DFT (r2SCAN) gives AlTh in Cmcm (uniaxially strained by +2.4% along [100]) a d_max from Th to its first coordination shell of 3.348 Å and a mean transverse normal strain of -0.683 %.